Formula, Space group, Case, Functional, Result, lab value
C4H20Cl6Ir2O6, P-1, -0.8% biaxial strain in the (001) plane, r2SCAN+D3(BJ)-ATM, calculated minimum vertical band gap 2.501 eV, -
rock-salt CaO, Fm-3m, +2.4% uniaxial strain along [110], HSE06, calculated minimum vertical band gap 5.650 eV; ΔE vs. the undeformed cell 4.663 meV atom⁻¹; uniaxial stress (tension positive) 4.454 GPa, "unstrained CaO (NaCl type, Fm-3m): smallest direct gap = 6.88 eV (single crystal, 2 K, direct gap at X point)"